r2SCAN+rVV10 predicts that Cu2Se3 (Fdd2) has a density ρ of 5.95 g/cm^3, a signed distance to the hull of all other phases (positive above) of 107 meV/atom, a cohesive energy of 3.33 eV atom⁻¹ and a N(EF) of 0.35 per eV per atom.
r2SCAN+rVV10 gives pyrite-type magnesium ditelluride a density ρ of 5.31 g/cm^3, a signed distance to the hull of all other phases (positive above) of -30 meV/atom and a cohesive energy of 2.99 eV atom⁻¹.
r2SCAN+rVV10 predicts that ScNi (Pm-3m) has a spectral width of the hyperbolic region of 0.00 eV, a chroma C* of 8, a lightness in CIE L*a*b* colour space of 64, an a* (CIE 1976 L*a*b*) of 7, a b* of -3 and a minimum principal-axis plasma energy ħω_p,min of 6.63 eV.
r2SCAN, intrinsic part, bands filled at 300 K gives WRu3 (P-6m2) a r²SCAN intrinsic SHC for a spin current polarized along its flow direction of 296 ħ/e S/cm and a spin Hall conductivity σSH from the r2SCAN meta-GGA of 176 ħ/e S/cm.
the bands' velocities (r2SCAN, with PBEsol's spin-orbit correction) gives RhSn (Pnma) a ħω_p (r²SCAN) of 5.15 eV.
r²SCAN gives Sc3B4S (P-6m2) (spin-orbit: if heavy) a r2SCAN square-wire resistivity ρ (w = 8 nm, T = 300 K, any SOC correction included) of 22.5 μΩ-cm.
r²SCAN predicts that Mn2AlB4 (Immm) has a heat of formation of -0.3 eV atom⁻¹.
HSE predicts that Cs4B6Bi5Sb6 (R3) has a calculated direct band gap of 0.78 eV, a density ρ of 5.09 g/cm^3 and a signed distance to the hull of all other phases (positive above) of 61 meV/atom.